DFT results

Within hybrid DFT (HSE06), titanium dioxide(B) is found to have a calculated band gap of 4.22 eV. Experiment gives it a band gap of 3.0 eV (TiO2 (B), n-type). Within TPSS, neutral V_S (site 4 of 4) in Be2Zn3S4Se (No. 160) (40-atom host supercell, chemical potentials taken from the elemental phases) (remark: doubtful: it includes the strain energy of another functional's geometry) is found to have an E_form of 3.40 eV.